Calculated properties

r²SCAN+rVV10 predicts that Y5Sb4Se (#139) has an Y 4d PDOS at E_F (states/eV/Y atom) of 0.35, a Sb 5s PDOS at E_F (states/eV/Sb atom) of 0.002, a Sb 5p PDOS at E_F (states/eV/Sb atom) of 0.076 and a Se 4p PDOS at E_F (states/eV/Se atom) of 0.044.
DFT (r2SCAN) predicts that La4Pt2Au (#141) has a La 5d PDOS at E_F (states/eV/La atom) of 1.30, a La 4f PDOS at E_F (states/eV/La atom) of 0.15, a Pt 5d PDOS at E_F (states/eV/Pt atom) of 0.13 and an Au 5d PDOS at E_F (states/eV/Au atom) of 0.067.
DFT (r2SCAN) predicts that Zr3FeAl3Ge2 (#189) has a Zr 4d PDOS at E_F (states/eV/Zr atom) of 0.79, a Fe 3d PDOS at E_F (states/eV/Fe atom) of 0.83, an Al 3p PDOS at E_F (states/eV/Al atom) of 0.14, a Ge 4s PDOS at E_F (states/eV/Ge atom) of 0.006 and a Ge 4p PDOS at E_F (states/eV/Ge atom) of 0.096.
DFT (r2SCAN) gives Mn2CuZn12 (#47) a Mn 3d PDOS at E_F (states/eV/Mn atom) of 0.56, a Cu 3d PDOS at E_F (states/eV/Cu atom) of 0.070 and a Zn 3d PDOS at E_F (states/eV/Zn atom) of 0.007.
DFT (r2SCAN) gives Sr3Ir2Ge4 (C2/m) a Sr 4d PDOS at E_F (states/eV/Sr atom) of 0.25, an Ir 5d PDOS at E_F (states/eV/Ir atom) of 0.52, a Ge 4s PDOS at E_F (states/eV/Ge atom) of 0.038 and a Ge 4p PDOS at E_F (states/eV/Ge atom) of 0.38.
DFT (r2SCAN) gives NbPd2Al3 (#123) a Nb 4d PDOS at E_F (states/eV/Nb atom) of 0.60, a Pd 4d PDOS at E_F (states/eV/Pd atom) of 0.16 and an Al 3p PDOS at E_F (states/eV/Al atom) of 0.20.
DFT (r2SCAN) gives Zr3N (#167) a Zr 4d PDOS at E_F (states/eV/Zr atom) of 0.88 and a N 2p PDOS at E_F (states/eV/N atom) of 0.13.
DFT (r2SCAN) gives Ag5Al6 (#12) an Ag 4d PDOS at E_F (states/eV/Ag atom) of 0.050 and an Al 3p PDOS at E_F (states/eV/Al atom) of 0.27.
DFT (r2SCAN) predicts that Sc4Rh2Pt (#166) has a Sc 3d PDOS at E_F (states/eV/Sc atom) of 0.52, a Rh 4d PDOS at E_F (states/eV/Rh atom) of 0.14 and a Pt 5d PDOS at E_F (states/eV/Pt atom) of 0.050.
DFT (r2SCAN) gives Mg12AuIn3 (#123) an Au 5d PDOS at E_F (states/eV/Au atom) of 0.045, an In 5s PDOS at E_F (states/eV/In atom) of 0.049 and an In 5p PDOS at E_F (states/eV/In atom) of 0.64.
DFT (r2SCAN) predicts that CaIr2GaSi (P4/nmm) has a Ca 3d PDOS at E_F (states/eV/Ca atom) of 0.18, an Ir 5d PDOS at E_F (states/eV/Ir atom) of 0.27, a Ga 4s PDOS at E_F (states/eV/Ga atom) of 0.055, a Ga 4p PDOS at E_F (states/eV/Ga atom) of 0.30 and a Si 3p PDOS at E_F (states/eV/Si atom) of 0.16.
DFT (r2SCAN) predicts that HfTi2N3 (#71) has a Hf 5d PDOS at E_F (states/eV/Hf atom) of 0.25, a Ti 3d PDOS at E_F (states/eV/Ti atom) of 0.89 and a N 2p PDOS at E_F (states/eV/N atom) of 0.10.
DFT (r2SCAN) gives BaMg6Zn6 (#71) a Ba 5d PDOS at E_F (states/eV/Ba atom) of 0.97 and a Zn 3d PDOS at E_F (states/eV/Zn atom) of 0.005.
DFT (r2SCAN) predicts that YRuGa3 (#221) has an Y 4d PDOS at E_F (states/eV/Y atom) of 0.34, a Ru 4d PDOS at E_F (states/eV/Ru atom) of 0.64, a Ga 4s PDOS at E_F (states/eV/Ga atom) of 0.038 and a Ga 4p PDOS at E_F (states/eV/Ga atom) of 0.18.
DFT (r2SCAN) gives ScNiGa3 (#62) a Sc 3d PDOS at E_F (states/eV/Sc atom) of 0.75, a Ni 3d PDOS at E_F (states/eV/Ni atom) of 0.35, a Ga 4s PDOS at E_F (states/eV/Ga atom) of 0.033 and a Ga 4p PDOS at E_F (states/eV/Ga atom) of 0.23.
DFT (r2SCAN) predicts that Y8CSe4S3 (#166) has an Y 4d PDOS at E_F (states/eV/Y atom) of 0.55, a C 2p PDOS at E_F (states/eV/C atom) of 0.061, a Se 4p PDOS at E_F (states/eV/Se atom) of 0.069 and a S 3p PDOS at E_F (states/eV/S atom) of 0.048.
DFT (r2SCAN) gives Zr2RhPt9 (#123) a Zr 4d PDOS at E_F (states/eV/Zr atom) of 0.25, a Rh 4d PDOS at E_F (states/eV/Rh atom) of 2.05 and a Pt 5d PDOS at E_F (states/eV/Pt atom) of 0.60.
DFT (r2SCAN) predicts that ScZr12In3 (#123) has a Sc 3d PDOS at E_F (states/eV/Sc atom) of 0.86, a Zr 4d PDOS at E_F (states/eV/Zr atom) of 1.01, an In 5s PDOS at E_F (states/eV/In atom) of 0.032 and an In 5p PDOS at E_F (states/eV/In atom) of 0.30.
DFT (r2SCAN) predicts that Sc3PdPt2Ga3 (P-62m) has a Sc 3d PDOS at E_F (states/eV/Sc atom) of 0.77, a Pd 4d PDOS at E_F (states/eV/Pd atom) of 0.20, a Pt 5d PDOS at E_F (states/eV/Pt atom) of 0.17, a Ga 4s PDOS at E_F (states/eV/Ga atom) of 0.024 and a Ga 4p PDOS at E_F (states/eV/Ga atom) of 0.59.
DFT (r2SCAN) predicts that FeCoIrZn (F-43m) has a Fe 3d PDOS at E_F (states/eV/Fe atom) of 0.20, a Co 3d PDOS at E_F (states/eV/Co atom) of 1.32, an Ir 5d PDOS at E_F (states/eV/Ir atom) of 0.51 and a Zn 3d PDOS at E_F (states/eV/Zn atom) of 0.032.
DFT (r2SCAN) gives ErRuGe (#62) an Er 5d PDOS at E_F (states/eV/Er atom) of 0.69, a Ru 4d PDOS at E_F (states/eV/Ru atom) of 0.90, a Ge 4s PDOS at E_F (states/eV/Ge atom) of 0.024 and a Ge 4p PDOS at E_F (states/eV/Ge atom) of 0.49.
DFT (r2SCAN) gives Sc5Ru2 (C2/c) a Sc 3d PDOS at E_F (states/eV/Sc atom) of 0.83 and a Ru 4d PDOS at E_F (states/eV/Ru atom) of 0.25.
DFT (r2SCAN) predicts that Co5Ga3Ge2 (#63) has a Co 3d PDOS at E_F (states/eV/Co atom) of 0.78, a Ga 4s PDOS at E_F (states/eV/Ga atom) of 0.038, a Ga 4p PDOS at E_F (states/eV/Ga atom) of 0.16, a Ge 4s PDOS at E_F (states/eV/Ge atom) of 0.024 and a Ge 4p PDOS at E_F (states/eV/Ge atom) of 0.21.
DFT (r2SCAN) predicts that Ba2Pt2In (#71) has a Ba 5d PDOS at E_F (states/eV/Ba atom) of 0.51, a Pt 5d PDOS at E_F (states/eV/Pt atom) of 0.28, an In 5s PDOS at E_F (states/eV/In atom) of 0.056 and an In 5p PDOS at E_F (states/eV/In atom) of 0.83.